Calculated properties

* aqueous conversion of [Pb(H3SiO4)(OH)(H2O)2] (seesaw, singlet, ligand bound by 1 O, protonated at O ×3) to [Pb(H2SiO4)(H2O)] (trigonal pyramidal, singlet, ligand bound by 2 O, protonated at O ×2), balanced by liquid water; ligand, in any protonation state: silicate: r²SCAN-D4/SMD//B3LYP-D4 with no outer waters (remark: not checked against measurements) standard ΔG at 25 °C 20.6 kJ mol⁻¹
* aqueous-phase Si–O bond scission by HF + H3O⁺ in the SiO2 model cluster Si(OH)3-OSi(OH)2F, 3 more waters included explicitly, 1 mol dm⁻³ etchant with its components already associated, proceeds associatively: r²SCAN-D4/SMD//B3LYP-D4 (remark: this method missed its lab check; the change with temperature is unreliable; a lower path may exist) log10 of the per-bond transition state theory rate in s⁻¹ at 80 °C with 1 M preformed etchant complex 3.0
* hydroxylated monoclinic ZrO2(-111), with 4.5 bridging OH per nm², O atom (bonded to N, and to Zr of the surface) of intact adsorbed N2O, coverage 0.75 per nm²: r²SCAN+rVV10 length of the O–N bond 1.19 Å, O–Zr bond length to the surface 2.60 Å, Δz above the uppermost heavy atom of the adsorbate-free surface 0.9 Å
* IrSi (space group Pnma), Cu migration by the vacancy mechanism, on Si's site, paired with a vacancy of Si, axes b < a < c, rich limits set by the pure elements or spontaneous vacancies, ignoring other compounds: RPBE on r²SCAN geometries (remark: the same calculation in r2SCAN missed its lab check; diffusion in real samples may be far faster) diffusion activation energy at the equilibrium vacancy concentration under Ir-rich conditions 2.30 eV, diffusion activation energy at the equilibrium vacancy concentration under Si-rich conditions 3.63 eV
* uncovered (0001) face of ruthenium, C atom (bonded to O and Co) of intact adsorbed Co(CO)3(NO), coverage 0.99 × 10¹⁴ cm⁻²: r²SCAN ΔSCF on r²SCAN+rVV10 geometries (remark: its lab check passed, but had no case like this; partly dissociated, with a bond stretched by over 18%) C 1s core-level binding energy (CLBE, Fermi-level reference, aligned to one measured peak) 285.87 eV
* gaseous Al(EtCp)Me2, name: (ethylcyclopentadienyl)dimethylaluminium: CCSD(T)//ωB97X-D3(BJ) (remark: not checked against measurements) vertical ionization potential 8.01 eV, adiabatic IE 7.70 eV
* Cl-terminated Ge(111) with one Cl per top-layer Ge atom, removal of one surface atom as GeCl(g), surface area of 1.25 nm² per cell: rev-vdW-DF2//r²SCAN+rVV10 (remark: not checked against measurements; an upper bound) energy required for removal at the least strongly held site found, any ligands being taken from the surface 3.57 eV
* hydroxylated α-Al2O3(0001) surface bearing 15.3 bridging OH per nm², reaction O-H* + O-Ge(OH)3* → (O)2Ge(OH)2* + H2O (condensation; following O-H* + GeCl4 → O-GeCl3* + HCl and then O-GeCl3* + H2O → O-GeCl2(OH)* + HCl and then O-GeCl2(OH)* + H2O → O-GeCl(OH)2* + HCl and then O-GeCl(OH)2* + H2O → O-Ge(OH)3* + HCl; the grafted Ge is bonded to one O and two OH of the surface), in-plane supercell area of 1.37 nm²: HSE06-D3(BJ)//r²SCAN+rVV10 (remark: not checked against measurements) backward activation energy from the adsorbed product complex 0.64 eV
* CoSi2 (cobalt disilicide) (space group Fm-3m), interstitial F atom (F_i), after kicking one cobalt atom out of its site: RPBE (remark: not checked against measurements) formation energy above that of the most favorable F site, at the Co-rich extreme where the formation energy of a native defect falls to zero 0.00 eV, formation energy above that of the most favorable F site, at the Si-rich extreme where the formation energy of a native defect falls to zero 0.67 eV, defect formation energy relative to the lowest-energy F site, with chemical potentials halfway between their extremes 0.22 eV
* SiHCl3* ⟶ SiHCl2* + Cl* on the Si-terminated ZrSi2(021) surface (c < a < b): r²SCAN+rVV10//rev-vdW-DF2 (remark: not checked against measurements) reaction energy at infinite separation of the adsorbed species -1.70 eV
* water attack facilitated by H2SO4(aq) on the SiN_x model cluster Si(NHSiH3)2F-NHSiH3 with rupture of the Si–N bond, explicit solvation by 3 extra waters, 1 molar etchant in preassociated form, associative channel, distinct from the lowest channel identified: ωB97M-V/SMD//B3LYP-D4 (remark: this method missed its lab check; rough, as a constrained structure stands in for a saddle; ωB97M-V's Si-N barriers are far below those from measured etch rates) free energy of activation ΔG_act (25 °C, max. rise from reactants or any prior minimum) 40.3 kJ mol⁻¹
* aqueous conversion of [WF2(OH)3(H2O)]⁻ (octahedral, triplet) to [WF2(OH)3]⁻ (trigonal bipyramidal, triplet), water gained or lost referenced to the liquid: PBE0-D3(BJ)/SMD//B3LYP-D4 with no outer waters (remark: not checked against measurements) standard ΔG at 25 °C -6.8 kJ mol⁻¹
* amorphous In-Ga-Zn oxide (In:Ga:Zn = 1:3:6), O atom (bonded to 1 Ga and 2 Zn; 3.29 Å from the defect) at an O vacancy holding two H (charge +2; as one H on metal and a hydroxyl; the missing O was bonded to 1 Ga and 3 Zn; nearest metals Ga at 1.6 Å, Zn at 2.1 Å, Zn at 2.1 Å, Zn at 2.6 Å and In at 3.4 Å): HSE06 on r²SCAN geometries (remark: such values missed their lab check; a learned potential made the glass) oxygen-17 quadrupolar coupling C_Q 5.24 MHz
* gaseous SnH2(NMe2), name: (dimethylamido)dihydridotin: binary-encounter-Bethe (BEB) theory on G0W0 levels//ωB97X-D3(BJ) (remark: not checked against measurements) electron energy at the ionization cross section maximum 65 eV
* gaseous BCl3(py), name: trichloro(pyridine)boron: binary-encounter-Bethe (BEB) theory on G0W0 levels//ωB97X-D3(BJ) (remark: not checked against measurements) total electron-impact ionization cross section at 12 eV 0.965 Å², total electron-impact ionization cross section at 15 eV 4.01 Å², total electron-impact ionization cross section at 20 eV 9.58 Å², total electron-impact ionization cross section at 30 eV 17.6 Å², total electron-impact ionization cross section at 50 eV 24.1 Å², total electron-impact ionization cross section at 70 eV 25.2 Å²
* initially clean Cu2O(111) with 2.4 adsorbed HCl molecules per nm², surface area of 1.24 nm² per cell: r²SCAN+rVV10 (remark: a rebuilt layer, which a real surface needn't reach) ⟨q_Bader⟩ before modification, surface O sites taking up 1 added H -1.08 e, mean QTAIM (Bader) atomic charge of surface O in the modified surface, 1 added H attached -1.20 e, mean O–Cu back-bond length before modification, for back bonds that stay intact, surface O bonded to 1 of the added H 1.801 Å, final mean length of surviving O–Cu back bonds at surface O coordinated by 1 added H 1.884 Å